1. Zn₇Mo₆O₂₄ (space group P-1): HSE06 hybrid DFT calculated band gap 1.73 eV
2. C₁₀H₂₄Cl₄CuN₄S₂ (space group P-1): HSE06 hybrid DFT calculated band gap 3.04 eV
3. RbCo₂F₆ (space group C2/m): HSE06 hybrid DFT calculated band gap 0.56 eV
4. NaYbCl₄ (space group P2/c): HSE06 hybrid DFT calculated band gap 3.25 eV
5. Ti₃ON (space group R3c): HSE06 hybrid DFT calculated band gap 0.00 eV
6. Ag₂ZnSeBr₂ (space group Cmc2₁): HSE06 hybrid DFT calculated band gap 2.27 eV
7. Cs₂Cr₂UO₉(NO₃)₂ (space group P-1): HSE06 hybrid DFT calculated band gap 3.96 eV
8. Nb₉Te₂S₃ (space group P2₁/m): HSE06 hybrid DFT calculated band gap 0.00 eV
9. NaY₃SiS₇ (space group P6₃): HSE06 hybrid DFT calculated band gap 3.17 eV
10. Ca₂Co₁₇ (space group R-3m): r2SCAN meta-GGA calculated band gap 0.00 eV
11. CdNiGe₂O₆ (space group C2/c): r2SCAN+U calculated band gap 2.31 eV
12. C₁₄H₁₄Cl₂HgN₂O (space group P-1): r2SCAN+rVV10 calculated band gap 2.15 eV
13. K₂MnSnI₆ (space group R-3): HSE06 hybrid DFT calculated band gap 2.60 eV
14. Li₈RhO₆ (space group R-3): HSE06 hybrid DFT calculated band gap 1.75 eV
15. RuCu₃Zn₄ (space group P4/mmm): r2SCAN meta-GGA calculated band gap 0.00 eV
16. SmRh₃ (space group P6₃/mmc): HSE06 hybrid DFT (remark: 4f levels left out) calculated band gap 0.00 eV
17. fenaksite (KNaFeSi₄O₁₀): HSE06 hybrid DFT calculated band gap 3.19 eV
18. Ni₂Pt (space group P1): HSE06 hybrid DFT calculated band gap 0.00 eV
19. K₂Sr₂PuO₆ (space group C2/m): HSE06 hybrid DFT calculated band gap 2.67 eV
20. C₄H₁₈Ca₂Cl₄O₈ (space group P2₁/c): r2SCAN+rVV10 calculated band gap 5.66 eV
21. MnSiF₆ (space group P2₁/c): HSE06 hybrid DFT calculated band gap 6.83 eV
22. HgCd₃Se₄ (space group P-43m): HSE06 hybrid DFT calculated band gap 1.06 eV
23. C8H20Cl4N2Pb (space group P21/c): r2SCAN+rVV10 calculated band gap 3.43 eV
24. NiPd₂AuAl₄ (space group R-3m): r2SCAN meta-GGA calculated band gap 0.00 eV